crystal & symmetry & case & theory & remark & result \\
\hline
zinc-blende GaAs & F-43m & Sb on Ga's site, in its lowest form at each charge & DD-r²SCAN & - & trap level Et − Ev (+/2+) 0.70 eV; pressure coefficient of the (+2/+1) transition level relative to the valence band maximum 13 meV/GPa; pressure coefficient of EC − ε(+2/+1) 101 meV/GPa \\
SiH3SiHSiH3 on Ru/Si-terminated RuSi(110) (CsCl type) with 14.4 Si/nm² precoverage & - & in-plane cell area 0.97 nm² & optB88-vdW//rev-vdW-DF2 & the same calculation in rev-vdW-DF2 missed its lab check on clean surfaces; the surface itself rearranges; a bond is so stretched that an adsorbate may be little more than its pieces; an adsorbed state may be short-lived; the clean surface was searched harder than the layer & coverage-induced change in adsorption energy from the clean surface (positive if weaker) 1.80 eV \\
O vacancy near the interface of amorphous Al2O3 on monolayer WSe2 & - & d = 4.3 Å from interface 2 into a-Al2O3, local coordination 3 × Al & HSE06+D3(BJ) & one site in one model; one charge is only metastable; the glass itself may hold the carrier; includes a wider rearrangement of the stack; the defect moves or rebonds away from this site; not converged with the cell's size; a lower structure may be missing; this method missed its lab check & (+2/0) charge transition level above the VBM of monolayer WSe2 2.12 eV; (+2/0) CTL below the CBM of monolayer WSe2 -0.38 eV; +2/0 CTL referenced to the VBM of amorphous Al2O3 4.41 eV; (+2/0) charge transition level below the CBM of amorphous Al2O3 1.03 eV \\
amorphous mixed oxide of indium, gallium and zinc in the atomic proportions 2:1:1 & - & Ga atom (bonded to 4 O; 3.32 Å from the defect) at an O vacancy with one H 3.7 Å away (charge -1; as H on metal; the missing O was bonded to 1 In, 1 Ga and 1 Zn; the metals nearest to the vacant site are In at 2.2 Å, In at 2.6 Å, Ga at 3.3 Å, Zn at 3.6 Å and Ga at 3.8 Å) & DFT (r2SCAN) & such values missed their lab check; a learned potential made the glass; it may ionize in a larger cell; metals trap two of the electrons, and in HSE06 such forms are almost never as stable as charge +1; includes a lasting rearrangement of the glass & ⁷¹Ga NMR quadrupolar coupling parameter C_Q -19.5 MHz; electric-field-gradient (EFG) asymmetry η 0.34 \\